Simulation summary

[rev-vdW-DF2] RhCp(CO)2 adsorbed on Rh(211) precovered with 7.3 CO per nm², 1.78 nm² cell: Bader net charge Q_ads = -0.18 e, change in work function due to adsorption = -0.54 eV, highest-frequency harmonic mode of the adsorbate = 3127 1/cm
[r²SCAN+rVV10] CO2 adsorbed on bare hexagonal La2O3(0001), coverage 0.83 per nm², intact (remark: a bond of the surface opens): sum of the net atomic Bader charges over the adsorbate = -0.30 e, adsorption-induced change in vacuum level, ΔE_vac = 0.45 eV
[rev-vdW-DF2] RuH2(PF3)4/Al-terminated RuAl(100) with an H precoverage of 13.6 nm⁻², 1.61 nm² cell (remark: an adsorbed state may be short-lived; it may split as it lands): Bader net charge Q_ads = -0.26 e, change in work function due to adsorption = -0.75 eV, highest-frequency harmonic mode of the adsorbate = 1929 1/cm
[rev-vdW-DF2] atomic N on MeCp-precovered (1.9 nm⁻²) Ru(0001), 1.59 nm² cell: Bader net charge Q_ads = -0.90 e, change in work function due to adsorption = 0.03 eV, highest-frequency harmonic mode of the adsorbate = 539 1/cm
[r²SCAN+rVV10] EtOH adsorbed on bare 4H-SiC(11-20), coverage 0.93 per nm², intact (remark: at best metastable, as a reacted form is lower in r2SCAN+rVV10): sum of the net atomic Bader charges over the adsorbate = -0.09 e, adsorption-induced change in vacuum level, ΔE_vac = -0.90 eV
[r²SCAN+rVV10] Zr(NEtMe)4 adsorbed on bare Si0.5Ge0.5(100), with buckled dimers (p(2×2)), coverage 0.41 per nm², intact (remark: partly dissociated, with a bond stretched by over 18%; one random arrangement of the alloy): sum of the net atomic Bader charges over the adsorbate = -0.32 e, adsorption-induced change in vacuum level, ΔE_vac = -0.97 eV
[r²SCAN+rVV10] CO adsorbate on graphite(0001), coverage 0.77 per nm², intact: sum of the net atomic Bader charges over the adsorbate = -0.01 e, adsorbate-induced work function change = 0.02 eV
[rev-vdW-DF2] adsorbed CH2NCH on Pt(111): Bader net charge Q_ads = -0.02 e, work function change upon adsorption at one adsorbate per 1.29 nm² = -0.93 eV, highest-frequency harmonic mode of the adsorbate = 3144 1/cm
[rev-vdW-DF2] Al(CH3CH(CH2)CH3)(CH2CHCH2) adsorbate on NiAl(100) with Al termination: Bader net charge Q_ads = -1.78 e, work function change upon adsorption at one adsorbate per 1.0 nm² = -0.11 eV, highest-frequency harmonic mode of the adsorbate = 2997 1/cm
[rev-vdW-DF2] Si2H6/Si-terminated TaSi2(10-12) with an Br precoverage of 7.9 nm⁻², 1.53 nm² cell (remark: the surface itself rearranges; it may split as it lands; the layer has a lower arrangement that the search missed; may include a further rebuilding of the surface): Bader net charge Q_ads = 0.00 e, change in work function due to adsorption = 0.01 eV, highest-frequency harmonic mode of the adsorbate = 2163 1/cm
[rev-vdW-DF2] SiI2/Si-terminated Mo3Si(110) with an O precoverage of 5.9 nm⁻², 1.35 nm² cell (remark: the layer rearranges into a higher form than its reference, and a lower one may exist; an adsorbed state may be short-lived): Bader net charge Q_ads = -0.11 e, change in work function due to adsorption = -0.16 eV, highest-frequency harmonic mode of the adsorbate = 422 1/cm
[r²SCAN+rVV10] octafluorocyclobutane adsorbed on hydroxylated β-Ga2O3(010), with 5.8 terminal OH and 5.8 bridging OH per nm², coverage 0.73 per nm², intact: sum of the net atomic Bader charges over the adsorbate = -0.04 e, adsorption-induced change in vacuum level, ΔE_vac = -0.01 eV